Formula  Case  Functional  Remark  Thermodynamic transition level ε(+3/0) relative to the valence band maximum of amorphous In2O3 [eV]
V_O+NH near the interface of amorphous HfO2 on amorphous In2O3  0.0 Å into the amorphous HfO2 from interface 1  HISS  one site in one model; the glass itself may hold the carrier; the passivant doesn't stay bonded at the defect; includes a wider rearrangement of the stack; its depth differs with its charge; the same calculation in HSE06 missed its lab check  2.16